Computed values

* MnCoZn4 (space group P4/mmm): r²SCAN magnetic moment 0.87 μ_B/atom
* Mn2LiIO6 (space group R3): WC magnetic moment 0.20 μ_B/atom
* Zn2MnBa2Sb2O2 (space group I4/mmm): r2SCAN+rVV10 magnetic moment 0.54 μ_B/atom
* RuLu2LiO6 (space group P2_1/c), -1.6% uniaxial strain along [010]: r²SCAN magnetic moment 0.30 μ_B/atom
* Mn3Si (space group Pm-3n): WC magnetic moment 0.35 μ_B/atom
* PtCo2Ti (space group Cmmm): PBEsol magnetic moment 0.37 μ_B/atom
* MoHfSe4 (space group C2/m): LDA magnetic moment 0.00 μ_B/atom
* CuAcSO6 (space group P312): r2SCAN+rVV10 magnetic moment 0.22 μ_B/atom
* Ag2Mn (space group P4/nmm), on the lattice of TiAg2: optB88-vdW magnetic moment 1.17 μ_B/atom
* Re2NiO8 (space group P-3m1), +1% biaxial strain in the (0001) plane: r2SCAN+rVV10 magnetic moment 0.18 μ_B/atom
* Bi3Ru5CoMn3 (space group Imm2): r²SCAN magnetic moment 1.12 μ_B/atom
* VMo3S2Se6 (space group P3m1): r2SCAN+rVV10 magnetic moment 0.08 μ_B/atom
* MnNiLaGe2 (space group F222): HISS magnetic moment 0.90 μ_B/atom
* ZnIrBa2O6 (space group Fm-3m), -1% biaxial strain in the (001) plane: PBEsol (remark: not the ground state) magnetic moment 0.27 μ_B/atom
* epsilon-Mn4N: r²SCAN magnetic moment 2.81 μ_B/atom; vs observed: saturation moment per atom 0.2 μB
* Co3Ni2 (space group I4/mmm): HSE12 magnetic moment 1.47 μ_B/atom; vs observed: Co0.6Ni0.4 (alloy, Fm-3m): saturation moment per atom 1.33 μB